Simulation summary

Q: What does r2SCAN+rVV10 shifted to the HSE06 gap give for C₁₁H₁₅BO₃ (space group P1̄)?
A: The refractive index at 589 nm (at 44° from c) is 1.52, the refractive index at 589 nm (at 35° from a) is 1.77 and the refractive index at 589 nm (at 47° from c) is 1.93.

Q: What does r2SCAN shifted to the HSE06 gap give for AgGaSeS (space group Cc)?
A: The refractive index at 589 nm (at 27° from c) is 2.76, the refractive index at 589 nm (along b) is 2.88 and the refractive index at 589 nm (at 10° from a) is 2.90.

Q: What does r2SCAN+rVV10 shifted to the HSE06 gap give for K₂GeBr₄ (space group Fdd2)?
A: The refractive index at 589 nm (along a) is 1.98, the refractive index at 589 nm (along b) is 1.97 and the refractive index at 589 nm (along c) is 1.89.

Q: What does r2SCAN shifted to the HSE06 gap + spin-orbit coupling give for BiGa(SeO₃)₃ (space group P2₁2₁2₁)?
A: The refractive index at 589 nm (along a) is 2.01, the refractive index at 589 nm (along b) is 2.03 and the refractive index at 589 nm (along c) is 2.01.